First-principles data

r2SCAN gives SnO2 (P21/c) a lowest optical-branch frequency at the BZ center (negative for an imaginary mode) of -135.1 1/cm. HSE06 gives In1 Pd5 Zr4 (P4/mmm, No. 123) (+1% strain applied along the [110] axis) an atomic volume of 19 A^3/atom.